First-principles data

1. fluorinated rutile SnO₂(110) (4.7 terminal F/nm², 4.7 bridging F/nm²), etch step *SnF + *O + HF(g) + H2O(g) → *SnF-F + *O-H + H2O(g), where F is shared with Sn and Sn (HF splitting its H-F bond over SnF and O, with H2O as the proton's relay), 1.29 nm² cell: r2SCAN+rVV10 (remark: sensitive to the slab's thickness; the saddle covers only a later part of the step) Sn-F separation at the saddle point (bond formed in the reaction) 3.66 Å, O-H distance at the transition state (a bond that the reaction forms, shorter of two) 0.99 Å, O-H distance at the transition state (a bond that the reaction forms, longer of two) 2.91 Å, F-H separation at the saddle point (bond broken in the reaction) 1.93 Å, O-H separation at the saddle point (bond broken in the reaction) 0.98 Å, minimum possible magnitude of the TS imaginary frequency 131 cm⁻¹